Nb2Se3 (space group #11) (uniaxial [100] strain of +2.4%, laterally clamped) was studied in DFT (PBE), where its density of states within about 0.2 eV of the Fermi level equals 0.495 states/eV per atom, its energy relative to the unstrained cell equals 3.363 meV/atom and its uniaxial stress, positive in tension equals 1.997 GPa.

Within DFT (PBEsol), CrZr10Sb5 (space group #97) (uniaxial [110] strain of +1%) is found to have a density of states within about 0.4 eV of the Fermi level of 0.842 states/eV per atom, an energy relative to the unstrained cell of 1.269 meV/atom and a uniaxial stress, positive in tension of 1.985 GPa.

VZnLiF6 (space group #102) was studied in DFT (r2SCAN), where its net magnetic moment equals 0.22 μB per atom.

perovskite RbMnF3 (space group Pm-3m) (-1% biaxial strain in the (001) plane) was studied in DFT (PBEsol), where its mean electron effective mass equals 0.47 electron masses.

Within DFT (LDA), MnK6Se4 (space group #186) (antiferromagnetic order between adjacent (0001) planes) is found to have a largest spin moment on one atom of 4.017 μB.

TlAgTiMg (space group #216) was studied in DFT (PBE) (remark: without LO-TO splitting), where its highest zone-center phonon frequency equals 210 cm⁻¹.

Within DFT (LDA), CdZnO2 (space group P-4m2) is found to have a formation energy of -1.34 eV per atom.

Within MACE-MPA-0 (machine-learned potential), Ti3TaSi2Ge2 (space group #47) (uniaxial [010] strain of +1.5%) is found to have a volume of 15.9 Å³ per atom.

PtRuGeSi (space group #4) (-2.25% (010) biaxial strain) was studied in DFT (PBE), where its theoretical band gap equals 0.00 eV.

Within MACE-MPA-0 (machine-learned potential), ordered RuGe0.125Si0.875 (space group #146) is found to have a volume of 13.4 Å³ per atom.

K4TeO5 (space group P-1) was studied in DFT (PBEsol), where its density equals 3.623 g/cm³, its mean distance to the nearest neighbour equals 2.218 Å, its lattice constant a equals 6.388 Å, its lattice constant b equals 6.396 Å, its lattice constant c equals 9.320 Å and its mean distance from the K site to its first shell of neighbours equals 2.744 Å.

Within DFT (PBE), κ-Fe3AlC (space group Pm-3m) (-0.75% biaxial strain in the (110) plane) (remark: doubtful) is found to have a volume of 10.6 Å³ per atom.

SnGe2Si3N8 (space group #6) (-2.4% (001) biaxial strain) was studied in MACE-MPA-0 (machine-learned potential), where its energy relative to the unstrained cell equals 12.68 meV/atom and its mean in-plane stress, positive in tension equals -7.196 GPa.

Within PET-OMAD-S (machine-learned potential), Ga2InP3 (space group #156) (-2.4% (11-20) biaxial strain) is found to have a lowest optical phonon at the zone centre (negative if imaginary) of 46.71 cm⁻¹.

Within DFT (PBEsol), GaCu2ScO4 (space group #149) (+1.5% (0001) biaxial strain) is found to have a theoretical smallest direct gap of 1.596 eV.

InBP2 (space group #115) (+1% (001) biaxial strain) was studied in PBE+D4, where its lowest optical phonon at the zone centre (negative if imaginary) equals 109.8 cm⁻¹.